Rb2IrO2F4 in C2/m by SevenNet-0 (machine-learned potential) → minimum optical phonon frequency ω_min at the Γ point (imaginary modes negative) 55.09 cm-1
platinum digermanide (PtGe2) in P2_1/c by r²SCAN+SOC → DOS within ~0.4 eV of EF 0.398 states/eV per atom
rock-salt InAs in Fm-3m, Bi substituting for As, 1 in 16 by r2SCAN → unit-cell edge length a 5.727 angstrom, mean distance between the dopant and its 6 nearest neighbours 3.021 angstrom, atomic volume change ΔΩ/Ω0 2.274 %
intermetallic Sr8Pd5Au in I-4, Ag-for-Pd substitution (site 1 of 2), 5% Ag by r2SCAN → unit-cell edge length a 9.458 angstrom, cell length c 9.395 angstrom, mean distance between the dopant and its 8 nearest neighbours 3.348 angstrom, atomic volume change ΔΩ/Ω0 0.741 %
Na2CrF4 in P21/c, (010) surface, 9.4 Å film by r2SCAN → CBM depth below vacuum 1.1 eV
PbFCl-type calcium hydride chloride, neutral Ca vacancy defect, 48-atom cell by LDA → cell spin magnetic moment 1.997 μ_B, maximum local spin moment 0.066 μ_B
MgCd7Te8 (magnesium cadmium telluride) in Fmm2, neutral Te vacancy defect (site 3 of 4), 32-atom cell, from the pure elements by PBEsol → E_f 2.6 eV
Ti2NiAs in P21/m, (010) surface, 5.4 Å film by LDA (remark: doubtful: it includes the strain energy of another functional's geometry) → specific surface energy 2.3 J/m^2
In3Au4Sb3Bi2 in Cm by SOGGA11 → DOS within ~0.4 eV of EF 0.352 states/eV per atom
intermetallic WPd5Cu4 in P4/mmm, neutral W vacancy defect, 40-atom cell, from the pure elements by r²SCAN+SOC (remark: doubtful: it includes the strain energy of another functional's geometry) → E_f 1.7 eV
intermetallic NbMoSn4 in I4/mcm, Bi-for-Sn substitution, 1 in 16 by PBEsol → energy of substitution 0.4 eV
enargite-type copper thiophosphate, Mn-for-Cu substitution (site 1 of 2), 1 in 12 by PBEsol → cell spin magnetic moment 4 μ_B, maximum local spin moment 3.345 μ_B